Q: What does DFT (r2SCAN) give for Al3As4Zn (P6_3mc)?
A: The calculated E_g is 0.0 eV.

Task: estimate the hybrid DFT (HSE06) result for BaSc2Se4 (Pnma).
Answer: calculated E_g 1.8 eV

Q: What does hybrid DFT (HSE06) give for SrSeF (Cmce)?
A: The calculated E_g is 1.5 eV.

Task: estimate the hybrid DFT (HSE06) result for tetragonal yttrium oxychloride (P4/nmm).
Answer: calculated E_g 6.4 eV